1. Ru-for-Si substitution at the (114)[1-10] symmetric tilt grain boundary in WSi2 with the C11b structure, solute swapped for a Si atom 0.7 Å from the plane of the boundary, one per 0.82 nm² of boundary area: r2SCAN meta-GGA (remark: not checked against measurements) bulk-to-segregation-site energy difference for the solute, substitutional in bulk WSi2 as reference (negative = exothermic segregation) -2.95 eV